Calculated properties

Crystal & Space group & Method & Remark & Result \\
\hline
NbCsF$_3$ & #221 & r²SCAN & - & density 5.34 g/cm³; E$_{hull}$ (compound itself excluded from the hull) 320 meV per atom; atomization energy per atom 4.58 eV atom⁻¹ \\
Pt$_3$YB & #99 & r²SCAN & - & density 14.38 g/cm³; atomization energy per atom 6.48 eV atom⁻¹; DOS at the Fermi level 0.16 per eV per atom \\
PtCuF$_6$ & #2 & r²SCAN & the magnetic order is undecided & total magnetic moment per atom 0.1 μB per atom \\
NaTlPo & Pnma & r2SCAN+rVV10 & - & modulus of rigidity 10.5 GPa; E-modulus 27.1 GPa \\
NiAgCs$_2$F$_6$ & #123 & HSE06 & - & maximum local moment m$_{max}$ 1.75 μB; μ_0M_s 0.00 T \\
NiTi4N3 & P63/mmc & PBE & - & density 5.62 g/cm³; E$_{hull}$ (compound itself excluded from the hull) 59 meV per atom; atomization energy per atom 6.57 eV atom⁻¹; DOS at the Fermi level 0.74 per eV per atom \\
ordered Cd$_{0.5}$Zn$_{0.5}$S & #122 & r2SCAN+rVV10 & - & cell volume per atom 22 Å3/atom \\
MoLaN$_2$H & #123 & r²SCAN & - & cell volume per atom 12 Å3/atom \\
V$_3$Ba$_2$Rb$_2$F$_{12}$ & #147 & r2SCAN+rVV10 & - & cell volume per atom 15 Å3/atom \\
LiCuS & P4/nmm & r²SCAN & - & formation enthalpy -0.8 eV atom⁻¹ \\
K$_2$MnO$_4$ (dipotassium manganate) & #12 & r2SCAN+U & the magnetic order is undecided & maximum local moment m$_{max}$ 0.83 μB; μ_0M_s 0.10 T; energy of the lowest non-ferromagnetic order relative to the ferromagnetic state 0.0 meV per magnetic atom \\
Sr$_3$N$_2$Te & #123 & r²SCAN & - & formation enthalpy -1.0 eV atom⁻¹ \\